* W3TaS8 [P-6m2]: LDA (remark: doubtful: it includes the strain energy of another functional's geometry) enthalpy of formation -1.05 eV per atom
* SrCaCu2As2 [P-3m1], +1.5% [0001] uniaxial strain, lateral dimensions fixed: r²SCAN E_strain 1.105 meV atom⁻¹, uniaxial tensile stress (negative in compression) 1.355 GPa
* Au5Zn4Ge [P4/mmm]: PBEsol cell volume per atom 15.8 Å^3/atom
* Mg3MoN3 [Cmcm], ε_biax = +0.8% in the (001) plane: r2SCAN-L density of states within about 0.4 eV of the Fermi energy 0.109 states/eV per atom, E_strain 0.997 meV atom⁻¹, ⟨σ∥⟩ (tension positive) 2.273 GPa
* K2TaAlO6 [Fm-3m], -1.5% strain applied along the [001] axis: r²SCAN calculated density 5.371 g cm⁻³, mean nearest-neighbour (NN) spacing 2.080 Å, shortest center-to-vertex distance in the K coordination polyhedron 2.746 Å, largest K–ligand distance in the first coordination shell 2.772 Å, average strain perpendicular to the loading direction 0.360 %
* CCl3F3Si [C2/m], under 6 GPa pressure: rVV10 calculated band gap 5.61 eV
* MoSeTe [P3m1], on the lattice of MnSeTe: r2SCAN+rVV10 density of states within about 0.2 eV of the Fermi energy 0.492 states/eV per atom, mean magnitude of the group velocity on the Fermi surface 1.821 10⁵ m/s, isotropic shear modulus μ (Hill approximation) 33.01 GPa, polycrystalline Young's modulus (Hill) 80.91 GPa, C11 98.66 GPa, C12 23.42 GPa
* Si5Ge4Sn [Imm2], +2.4% strain applied along the [001] axis: HSE06 calculated band gap 0.76 eV
* MgMn4S4Te [I-4m2]: PBEsol density of states within about 0.2 eV of the Fermi energy 0.400 states/eV per atom, spin polarization ratio near the Fermi energy -38.53 %, max. atomic spin moment ms 4.236 Bohr magnetons
* Fe5B2Si [I4/mcm], +2.4% strain applied along the [100] axis: MACE-MPA-0 (machine-learned potential) cell volume per atom 9.7 Å^3/atom
* scheelite-type zirconium silicate, +1.5% biaxial strain in (110), no Poisson relaxation: CAM-B3LYP calculated band gap 9.24 eV [measured: unstrained ZrSiO4 (phase not stated): band gap 6.5 eV]
* Zr6GaSi [P-6m2]: PET-OMAD-S (machine-learned potential) (remark: without LO-TO splitting) maximum zone-center phonon frequency (no LO-TO splitting) 263 cm-1